crystal & symmetry & method & remark & largest spin moment on one atom [μB] \\
\hline
NiZrF$_6$ & R$\bar{3}$ & r²SCAN & - & 1.784 \\
TiV2MoO6 & R3 & r2SCAN+rVV10 & doubtful & 1.723 \\